Calculated properties

## the reaction Rh(C2H4)2(Cp)* → Rh(C2H4)(Cp)* + C2H4* on Rh(111) precovered with 5.1 O per nm², 1.57 nm² cell
harmonic transition-state theory on rev-vdW-DF2 results
remark: this method missed its lab check on clean surfaces' barriers; any barrier to entering the layer is left out; only an estimate, as no saddle converged; may be too fast, as any rise to the separated fragments isn't counted
log10 of the probability of reaction per impinging gas molecule at 300 °C, provided the layer does not block it: -4.0